When an isolated slab with 3 metal-atom layers built from bulk P42/nmc HfO2 in the (101) orientation (indexed with a = 3.6 Å, b = 3.6 Å, c = 5.2 Å, coverage of 4 H2O per 45 Å² on each surface) is calculated with r2SCAN+rVV10 (remark: not checked against measurements; it may have no barrier to the lower form; only metastable), the mean metal–ligand bond distance ⟨d⟩ in metal layer 1 numbered from the surface and averaged over the two faces is 2.114 angstrom and the mean metal–ligand bond distance ⟨d⟩ in metal layer 2 numbered from the surface and averaged over the two faces is 2.134 angstrom.

When a freestanding ZrO2 membrane with (011) faces and 8 cation layers, derived from the antipolar orthorhombic Pbca polymorph (indexed with a = 10.1 Å, b = 5.3 Å, c = 5.1 Å, coverage of 6 H2O per 74 Å² on each surface) is calculated with r2SCAN+rVV10 (remark: not checked against measurements), the mean metal–ligand bond distance ⟨d⟩ in metal layer 1 numbered from the surface and averaged over the two faces is 2.144 angstrom, the mean metal–ligand bond distance ⟨d⟩ in metal layer 2 numbered from the surface and averaged over the two faces is 2.150 angstrom, the mean metal–ligand bond distance ⟨d⟩ in metal layer 3 numbered from the surface and averaged over the two faces is 2.150 angstrom and the mean metal–ligand bond distance ⟨d⟩ in metal layer 4 numbered from the surface and averaged over the two faces is 2.151 angstrom.

We ran r2SCAN+rVV10 on a free-standing (101) slab of polar orthorhombic (Pca21) Hf0.5Zr0.5O2 with 8 cation layers (polar axis: c, ordering: alternate Hf/Zr planes, surface substitution: O → NH, count on each face: 3 per 37 Å² cell) (remark: not checked against measurements; it may have no barrier to the lower form; only metastable) and found that its mean cation–anion bond length in cation layer 1 (numbered from the positively polarized face) is 2.103 angstrom, its mean cation–anion bond length in cation layer 2 (numbered from the positively polarized face) is 2.137 angstrom, its mean cation–anion bond length in cation layer 3 (numbered from the positively polarized face) is 2.136 angstrom, its mean cation–anion bond length in cation layer 4 (numbered from the positively polarized face) is 2.133 angstrom, its mean cation–anion bond length in cation layer 5 (numbered from the positively polarized face) is 2.120 angstrom and its mean cation–anion bond length in cation layer 6 (numbered from the positively polarized face) is 2.137 angstrom.